Calculated properties

[r²SCAN] Pa2GeSbH2 [P-3m1]: net magnetic moment μ = 0.00 μB/atom